Calculated properties

DFT (r2SCAN) predicts that an O vacancy with added 2 H near the interface of amorphous HfO2 on amorphous SiO2 (model 2) (1.0 Å into the amorphous HfO2 from interface 1) (remark: one site in one model; a lower structure may be missing; the passivant doesn't stay bonded at the defect; a nearby site is lower; a lower state of another sort isn't counted; not checked against measurements) has a binding energy (positive if bound) relative to 2 separate atoms of interstitial H 5.0 Å into the amorphous HfO₂, Fermi level at the VBM of amorphous HfO₂ of -0.49 eV.